Relaxed structures from a DFT study of interstitial C at the 30° Shockley partial in Ge (Fd-3m)

They can include metastable forms and reference structures, such as a clean host or a free molecule. Learned potentials proposed many of the starting structures, and made any amorphous part.

The defect in the dipole's cell (CGe576), relaxed in r2SCAN:
577
Lattice="21.4749 -19.7064 0.976 20.3655 19.7064 -0.8394 0 0 16.0607" pbc="T T T"
Ge 12.511 9.423 -0.344
Ge 28.773 10.25 -0.268
Ge 17.224 6.146 -0.165
Ge 26.494 6.962 -0.172
Ge 19.524 9.419 -0.154
Ge 26.472 9.412 -0.188
Ge 14.849 10.241 -0.225
Ge 14.873 12.713 -0.215
Ge 17.28 3.687 -0.091
Ge 24.25 3.685 -0.063
Ge 24.189 6.139 -0.126
Ge 19.546 6.96 -0.132
Ge 21.844 10.236 -0.145
Ge 21.851 12.694 -0.121
Ge 17.217 13.514 -0.137
Ge 24.167 13.515 -0.143
Ge 17.278 15.975 -0.066
Ge 24.204 15.972 -0.08
Ge 21.947 2.859 -0.043
Ge 19.616 16.808 -0.036
Ge 19.755 -0.418 0.091
Ge 15.203 0.404 0.076
Ge 22.055 0.404 0.072
Ge 19.895 -2.873 0.196
Ge 12.937 -0.43 0.156
Ge 12.973 -2.901 0.29
Ge 26.927 -2.854 0.278
Ge 29.306 -6.977 0.421
Ge 10.749 -6.302 0.467
Ge 31.627 -6.145 0.526
Ge 10.743 -3.895 0.462
Ge 31.644 -3.675 0.457
Ge 8.412 -7.024 0.59
Ge 6.141 -2.895 0.703
Ge 34.001 -2.916 0.682
Ge 6.199 -0.409 0.876
Ge 3.942 0.428 0.97
Ge 41.274 -0.425 1.107
Ge 38.986 0.425 1.138
Ge 4.23 2.886 1.201
Ge 6.601 3.687 1.281
Ge 6.647 6.155 1.369
Ge 34.502 3.63 1.552
Ge 34.54 6.115 1.555
Ge 8.997 6.94 1.58
Ge 11.348 10.269 1.637
Ge 13.712 6.137 1.744
Ge 29.958 7.002 1.685
Ge 29.946 9.444 1.704
Ge 9.6 -0.653 1.794
Ge 11.436 2.81 1.754
Ge 13.756 3.67 1.833
Ge 27.665 6.154 1.825
Ge 16.04 6.961 1.825
Ge 16.027 9.426 1.795
Ge 18.357 10.238 1.849
Ge 25.313 10.229 1.825
Ge 25.314 12.678 1.845
Ge 18.461 2.862 1.941
Ge 25.422 2.866 1.946
Ge 20.773 3.681 1.949
Ge 27.714 3.701 1.889
Ge 20.714 6.137 1.886
Ge 23.026 6.956 1.88
Ge 23.002 9.41 1.86
Ge 18.373 12.699 1.874
Ge 20.7 13.519 1.895
Ge 33.619 0.131 2.03
Ge 25.57 0.41 2.026
Ge 32.169 2.762 1.967
Ge 20.75 15.978 1.964
Ge 23.074 16.807 1.951
Ge 16.293 -0.421 2.137
Ge 23.266 -0.419 2.064
Ge 11.75 0.383 2.136
Ge 18.593 0.407 2.095
Ge 18.757 -16.808 2.191
Ge 21.084 -15.981 2.172
Ge 21.075 -3.694 2.212
Ge 16.427 -2.877 2.228
Ge 23.39 -2.873 2.216
Ge 30.347 -0.177 2.209
Ge 21.14 -13.52 2.25
Ge 16.491 -12.735 2.313
Ge 23.469 -12.698 2.264
Ge 16.507 -10.27 2.338
Ge 23.492 -10.232 2.298
Ge 18.824 -9.437 2.296
Ge 25.825 -9.41 2.344
Ge 18.81 -6.977 2.282
Ge 25.828 -6.935 2.326
Ge 21.126 -6.153 2.27
Ge 14.133 -3.712 2.295
Ge 28.168 -3.602 2.324
Ge 14.176 -6.167 2.351
Ge 28.165 -6.095 2.403
Ge 9.583 -3.009 2.435
Ge 30.518 -2.703 2.406
Ge 30.492 -10.279 2.509
Ge 11.897 -9.463 2.464
Ge 11.884 -7.023 2.485
Ge 32.836 -6.952 2.563
Ge 7.256 -6.219 2.615
Ge 35.168 -6.106 2.733
Ge 7.278 -3.779 2.655
Ge 35.202 -3.607 2.781
Ge 7.577 0.375 2.799
C 31.994 0.836 2.839
Ge 37.579 -2.878 2.909
Ge 2.826 -0.427 2.971
Ge 0.541 0.42 3.025
Ge 37.787 -0.413 3.102
Ge 7.801 2.823 3.27
Ge 35.583 0.582 3.414
Ge 35.724 3.016 3.554
Ge 10.177 6.081 3.624
Ge 33.429 7.006 3.579
Ge 10.174 3.583 3.686
Ge 31.088 6.316 3.714
Ge 12.512 6.939 3.724
Ge 12.515 9.424 3.673
Ge 28.79 10.234 3.743
Ge 31.048 3.916 3.809
Ge 17.219 6.139 3.85
Ge 26.503 6.972 3.838
Ge 26.478 9.421 3.823
Ge 14.845 10.262 3.778
Ge 14.858 12.744 3.783
Ge 14.952 2.853 3.885
Ge 28.829 2.909 3.929
Ge 17.274 3.678 3.925
Ge 24.253 3.685 3.948
Ge 24.199 6.14 3.886
Ge 19.542 6.955 3.883
Ge 19.525 9.415 3.859
Ge 21.846 10.235 3.869
Ge 21.86 12.694 3.89
Ge 17.204 13.534 3.872
Ge 24.18 13.514 3.869
Ge 17.253 16 3.947
Ge 24.227 15.973 3.928
Ge 21.952 2.861 3.968
Ge 19.597 16.813 3.98
Ge 19.804 -0.415 4.091
Ge 26.626 -0.416 4.094
Ge 15.079 0.401 4.124
Ge 22.104 0.407 4.071
Ge 28.872 0.443 4.056
Ge 22.217 -16.815 4.169
Ge 24.558 -15.984 4.193
Ge 17.672 -15.937 4.243
Ge 17.601 -3.696 4.235
Ge 24.576 -3.691 4.246
Ge 19.904 -2.87 4.207
Ge 12.771 -0.456 4.234
Ge 17.682 -13.493 4.302
Ge 24.62 -13.522 4.275
Ge 19.996 -12.683 4.268
Ge 26.96 -12.71 4.341
Ge 20.001 -10.23 4.3
Ge 22.321 -9.417 4.301
Ge 15.349 -6.974 4.345
Ge 22.301 -6.961 4.287
Ge 17.654 -6.151 4.29
Ge 24.623 -6.147 4.315
Ge 12.975 -2.904 4.311
Ge 26.894 -2.858 4.285
Ge 13.069 -10.267 4.438
Ge 26.989 -10.238 4.366
Ge 15.367 -9.425 4.355
Ge 29.342 -6.935 4.438
Ge 29.328 -9.423 4.486
Ge 10.702 -6.173 4.489
Ge 31.679 -6.086 4.534
Ge 10.686 -3.71 4.493
Ge 31.701 -3.587 4.473
Ge 8.409 -7.024 4.604
Ge 6.187 -2.927 4.707
Ge 34.07 -2.812 4.837
Ge 6.402 -0.46 4.82
Ge 4.101 0.408 4.93
Ge 32.189 0.76 4.9
Ge 41.189 -0.419 5.137
Ge 38.886 0.425 5.186
Ge 4.256 2.878 5.202
Ge 34.328 -0.364 5.273
Ge 6.617 3.68 5.275
Ge 6.658 6.152 5.371
Ge 34.564 3.852 5.554
Ge 34.583 6.271 5.588
Ge 9.003 6.942 5.588
Ge 32.27 3.063 5.699
Ge 11.347 10.276 5.65
Ge 11.406 2.791 5.784
Ge 13.703 6.123 5.764
Ge 16.033 6.956 5.835
Ge 29.945 7.025 5.768
Ge 16.024 9.426 5.797
Ge 29.941 9.46 5.753
Ge 25.314 10.226 5.842
Ge 13.74 3.651 5.853
Ge 27.675 3.728 5.921
Ge 20.718 6.136 5.897
Ge 27.65 6.176 5.854
Ge 23.029 6.955 5.891
Ge 23.003 9.409 5.873
Ge 18.357 10.237 5.857
Ge 18.375 12.701 5.873
Ge 25.31 12.674 5.866
Ge 20.704 13.518 5.901
Ge 30.224 -0.331 5.975
Ge 18.467 2.861 5.952
Ge 25.397 2.873 5.977
Ge 20.777 3.68 5.963
Ge 20.759 15.978 5.965
Ge 23.086 16.809 5.952
Ge 16.331 -0.422 6.102
Ge 23.229 -0.415 6.12
Ge 18.623 0.407 6.077
Ge 25.515 0.418 6.105
Ge 18.757 -16.813 6.226
Ge 21.083 -15.983 6.198
Ge 21.076 -3.687 6.229
Ge 16.432 -2.878 6.234
Ge 23.389 -2.868 6.234
Ge 21.133 -13.522 6.269
Ge 16.535 -12.665 6.328
Ge 23.46 -12.699 6.283
Ge 23.484 -10.236 6.313
Ge 18.844 -9.409 6.314
Ge 18.818 -6.957 6.303
Ge 25.812 -6.953 6.338
Ge 21.131 -6.142 6.289
Ge 14.14 -3.715 6.315
Ge 28.113 -3.65 6.334
Ge 11.581 0.355 6.26
Ge 16.531 -10.22 6.356
Ge 25.816 -9.42 6.361
Ge 11.889 -7.026 6.447
Ge 14.182 -6.169 6.358
Ge 28.144 -6.124 6.414
Ge 30.445 -2.779 6.394
Ge 30.495 -10.276 6.521
Ge 11.897 -9.463 6.453
Ge 32.838 -6.943 6.584
Ge 7.251 -6.227 6.638
Ge 9.553 -3.002 6.585
Ge 7.258 -3.79 6.703
Ge 35.181 -6.145 6.773
Ge 35.226 -3.671 6.854
Ge 37.582 -2.875 6.947
Ge 2.89 -0.423 6.913
Ge 7.397 0.411 6.921
Ge 0.601 0.42 6.972
Ge 37.7 -0.4 7.191
Ge 9.534 -0.649 7.258
Ge 35.39 0.48 7.332
Ge 7.764 2.845 7.303
Ge 35.65 2.939 7.508
Ge 10.166 6.085 7.641
Ge 33.421 7.049 7.615
Ge 10.154 3.59 7.707
Ge 31.129 6.196 7.737
Ge 12.506 6.938 7.738
Ge 12.514 9.422 7.684
Ge 31.133 3.744 7.772
Ge 26.47 9.42 7.846
Ge 14.854 10.236 7.794
Ge 28.772 10.254 7.769
Ge 14.882 12.707 7.802
Ge 14.968 2.851 7.897
Ge 28.854 2.908 7.913
Ge 17.283 3.684 7.936
Ge 17.227 6.143 7.858
Ge 24.186 6.143 7.908
Ge 19.549 6.958 7.895
Ge 26.489 6.973 7.866
Ge 19.527 9.417 7.87
Ge 21.847 10.234 7.883
Ge 21.853 12.693 7.904
Ge 17.222 13.519 7.883
Ge 24.169 13.514 7.885
Ge 24.206 15.971 7.946
Ge 29.054 0.46 8.001
Ge 21.939 2.861 7.991
Ge 24.238 3.689 7.976
Ge 17.285 15.981 7.954
Ge 19.624 16.809 7.989
Ge 19.753 -0.415 8.124
Ge 26.757 -0.404 8.087
Ge 15.208 0.403 8.108
Ge 22.051 0.407 8.108
Ge 22.239 -16.816 8.177
Ge 24.576 -15.989 8.197
Ge 19.897 -2.869 8.226
Ge 12.941 -0.431 8.188
Ge 17.614 -15.974 8.253
Ge 17.662 -13.515 8.32
Ge 24.626 -13.526 8.282
Ge 19.981 -12.698 8.286
Ge 26.967 -12.721 8.35
Ge 19.997 -10.239 8.316
Ge 22.318 -9.421 8.318
Ge 22.303 -6.962 8.303
Ge 17.645 -6.144 8.31
Ge 24.626 -6.145 8.33
Ge 17.594 -3.689 8.254
Ge 24.575 -3.685 8.263
Ge 12.975 -2.902 8.321
Ge 26.897 -2.858 8.304
Ge 26.989 -10.248 8.379
Ge 15.364 -9.418 8.376
Ge 15.339 -6.97 8.367
Ge 13.047 -10.219 8.469
Ge 29.326 -9.43 8.5
Ge 29.33 -6.945 8.453
Ge 10.752 -6.304 8.498
Ge 31.663 -6.084 8.549
Ge 10.745 -3.897 8.493
Ge 31.665 -3.584 8.488
Ge 8.413 -7.022 8.623
Ge 6.144 -2.9 8.731
Ge 34.042 -2.83 8.863
Ge 6.202 -0.413 8.898
Ge 3.945 0.428 8.988
Ge 41.297 -0.425 9.104
Ge 39.015 0.42 9.145
Ge 4.232 2.885 9.231
Ge 34.231 -0.376 9.311
Ge 6.602 3.686 9.311
Ge 6.646 6.154 9.398
Ge 34.557 3.793 9.557
Ge 34.582 6.227 9.589
Ge 8.996 6.939 9.608
Ge 29.953 7.021 9.746
Ge 11.346 10.268 9.662
Ge 9.598 -0.655 9.825
Ge 11.435 2.808 9.784
Ge 32.257 3.018 9.798
Ge 13.712 6.133 9.773
Ge 16.043 6.95 9.848
Ge 16.034 9.411 9.813
Ge 29.943 9.457 9.752
Ge 13.756 3.667 9.862
Ge 27.707 3.71 9.929
Ge 20.714 6.139 9.918
Ge 27.663 6.162 9.862
Ge 23.027 6.957 9.916
Ge 23.002 9.412 9.893
Ge 18.361 10.232 9.872
Ge 25.313 10.233 9.862
Ge 18.379 12.693 9.893
Ge 25.312 12.681 9.878
Ge 20.704 13.516 9.92
Ge 18.461 2.864 9.974
Ge 25.417 2.869 9.982
Ge 20.772 3.682 9.986
Ge 20.757 15.975 9.989
Ge 23.079 16.806 9.978
Ge 23.259 -0.415 10.109
Ge 30.089 -0.379 10.084
Ge 18.6 0.41 10.133
Ge 25.557 0.414 10.079
Ge 18.767 -16.817 10.222
Ge 21.088 -15.984 10.199
Ge 21.075 -3.688 10.244
Ge 16.298 -0.419 10.172
Ge 11.749 0.38 10.166
Ge 21.139 -13.525 10.279
Ge 16.527 -12.68 10.347
Ge 23.465 -12.707 10.294
Ge 23.483 -10.244 10.328
Ge 18.84 -9.415 10.327
Ge 18.818 -6.961 10.314
Ge 21.131 -6.144 10.302
Ge 14.135 -3.709 10.328
Ge 16.43 -2.874 10.261
Ge 23.388 -2.87 10.25
Ge 16.528 -10.231 10.371
Ge 25.812 -9.43 10.374
Ge 25.803 -6.966 10.355
Ge 14.177 -6.162 10.385
Ge 28.131 -6.142 10.434
Ge 28.093 -3.675 10.354
Ge 30.412 -2.811 10.431
Ge 32.245 0.654 10.373
Ge 30.492 -10.28 10.537
Ge 11.896 -9.451 10.511
Ge 11.884 -7.015 10.524
Ge 9.583 -3.012 10.467
Ge 32.843 -6.951 10.59
Ge 7.258 -6.223 10.653
Ge 7.279 -3.783 10.689
Ge 35.195 -6.174 10.773
Ge 35.245 -3.709 10.84
Ge 7.571 0.373 10.828
Ge 37.61 -2.901 10.942
Ge 2.836 -0.427 10.989
Ge 0.555 0.417 11.037
Ge 37.915 -0.442 11.14
Ge 35.679 0.429 11.135
Ge 7.799 2.821 11.301
Ge 35.704 2.892 11.487
Ge 33.432 7.005 11.627
Ge 10.171 3.58 11.716
Ge 10.174 6.077 11.652
Ge 12.512 9.416 11.699
Ge 31.104 3.872 11.791
Ge 31.097 6.279 11.759
Ge 12.509 6.933 11.751
Ge 14.856 10.217 11.805
Ge 28.794 10.226 11.795
Ge 14.883 12.679 11.808
Ge 14.951 2.853 11.917
Ge 28.872 2.888 11.928
Ge 17.217 6.141 11.882
Ge 24.202 6.139 11.923
Ge 19.54 6.957 11.914
Ge 26.506 6.972 11.877
Ge 19.523 9.417 11.89
Ge 26.478 9.421 11.86
Ge 21.844 10.237 11.901
Ge 21.858 12.696 11.922
Ge 17.217 13.504 11.9
Ge 24.177 13.517 11.901
Ge 21.957 2.862 12.005
Ge 17.273 3.68 11.958
Ge 24.259 3.683 11.988
Ge 17.277 15.963 11.971
Ge 24.224 15.975 11.961
Ge 19.611 16.804 12.009
Ge 19.814 -0.412 12.134
Ge 26.663 -0.411 12.136
Ge 22.119 0.409 12.123
Ge 28.93 0.421 12.088
Ge 22.216 -16.818 12.199
Ge 24.557 -15.988 12.224
Ge 19.908 -2.868 12.243
Ge 15.078 0.401 12.156
Ge 17.639 -15.978 12.258
Ge 17.674 -13.522 12.33
Ge 24.617 -13.526 12.306
Ge 19.987 -12.7 12.298
Ge 19.996 -10.242 12.33
Ge 22.315 -9.425 12.332
Ge 22.297 -6.966 12.318
Ge 24.618 -6.153 12.346
Ge 17.657 -6.148 12.324
Ge 17.603 -3.694 12.269
Ge 24.568 -3.694 12.28
Ge 12.974 -2.904 12.344
Ge 26.882 -2.862 12.322
Ge 12.769 -0.456 12.266
Ge 26.958 -12.715 12.371
Ge 26.986 -10.245 12.396
Ge 15.37 -9.422 12.39
Ge 15.35 -6.972 12.38
Ge 13.072 -10.268 12.482
Ge 29.326 -9.432 12.516
Ge 29.339 -6.947 12.466
Ge 10.701 -6.173 12.527
Ge 10.685 -3.71 12.528
Ge 31.701 -3.594 12.496
Ge 8.41 -7.029 12.648
Ge 31.678 -6.091 12.558
Ge 6.184 -2.926 12.739
Ge 34.104 -2.851 12.837
Ge 6.394 -0.459 12.853
Ge 32.377 0.599 12.919
Ge 4.089 0.406 12.965
Ge 34.574 -0.413 13.1
Ge 41.244 -0.429 13.164
Ge 38.965 0.406 13.219
Ge 4.251 2.875 13.235
Ge 6.613 3.676 13.306
Ge 6.654 6.147 13.402
Ge 34.592 3.737 13.55
Ge 34.596 6.182 13.601
Ge 9 6.935 13.618
Ge 32.304 2.933 13.684
Ge 11.342 10.264 13.677
Ge 11.403 2.792 13.815
Ge 13.7 6.124 13.795
Ge 29.972 6.972 13.823
Ge 16.024 9.419 13.84
Ge 29.954 9.422 13.8
Ge 13.737 3.652 13.884
Ge 27.713 3.708 13.928
Ge 20.715 6.138 13.93
Ge 27.665 6.157 13.882
Ge 16.032 6.952 13.872
Ge 23.027 6.956 13.924
Ge 23 9.41 13.905
Ge 18.356 10.233 13.893
Ge 25.311 10.226 13.875
Ge 18.376 12.694 13.914
Ge 25.307 12.675 13.899
Ge 20.703 13.517 13.936
Ge 30.341 -0.371 13.996
Ge 18.466 2.863 13.985
Ge 25.427 2.864 14.006
Ge 20.777 3.682 13.996
Ge 20.758 15.976 14.002
Ge 23.084 16.809 13.988
Ge 16.329 -0.423 14.134
Ge 18.619 0.409 14.11
Ge 21.07 -15.988 14.226
Ge 23.272 -0.414 14.169
Ge 25.58 0.411 14.163
Ge 18.744 -16.828 14.252
Ge 21.128 -13.529 14.3
Ge 23.456 -12.704 14.314
Ge 23.48 -10.242 14.344
Ge 18.839 -9.42 14.345
Ge 18.818 -6.965 14.335
Ge 21.132 -6.145 14.321
Ge 14.138 -3.717 14.348
Ge 21.08 -3.688 14.264
Ge 16.43 -2.879 14.267
Ge 23.395 -2.87 14.273
Ge 11.576 0.356 14.29
Ge 16.529 -12.691 14.354
Ge 16.528 -10.24 14.385
Ge 25.811 -9.427 14.392
Ge 25.808 -6.96 14.367
Ge 14.18 -6.172 14.392
Ge 28.139 -6.136 14.441
Ge 28.116 -3.662 14.357
Ge 30.452 -2.821 14.437
Ge 11.899 -9.473 14.493
Ge 11.888 -7.034 14.484
Ge 30.49 -10.286 14.552
Ge 32.83 -6.959 14.612
Ge 9.55 -2.999 14.617
Ge 7.247 -6.223 14.671
Ge 7.255 -3.786 14.736
Ge 35.194 -6.217 14.778
Ge 35.249 -3.773 14.826
Ge 37.597 -2.93 14.962
Ge 2.886 -0.422 14.961
Ge 0.595 0.414 15.027
Ge 7.39 0.412 14.955
Ge 37.808 -0.469 15.2
Ge 9.529 -0.646 15.289
Ge 35.525 0.332 15.256
Ge 7.763 2.846 15.334
Ge 35.643 2.805 15.53
Ge 33.435 6.986 15.631
Ge 10.153 3.59 15.738
Ge 10.165 6.085 15.673
Ge 31.202 3.577 15.843
Ge 31.17 6.081 15.789
Ge 12.504 6.939 15.77
Ge 33.337 -0.67 15.899
Ge 14.966 2.853 15.928
Ge 28.875 2.893 15.933
Ge 26.879 -0.401 16.148
Ge 29.228 0.471 16.081
Ge 22.228 -16.82 16.208
Ge 24.567 -15.993 16.229
Ge 17.582 -16.004 16.283
Ge 17.649 -13.543 16.348
Ge 24.621 -13.532 16.313
Ge 19.971 -12.711 16.318
Ge 19.993 -10.249 16.347
Ge 22.316 -9.423 16.35
Ge 22.308 -6.962 16.334
Ge 17.642 -6.153 16.339
Ge 17.591 -3.696 16.284
Ge 24.595 -3.679 16.298
Ge 26.959 -12.731 16.381
Ge 26.979 -10.261 16.41
Ge 15.36 -9.438 16.404
Ge 15.336 -6.984 16.397
Ge 24.635 -6.14 16.362
Ge 13.053 -10.265 16.494
Ge 29.31 -9.453 16.532
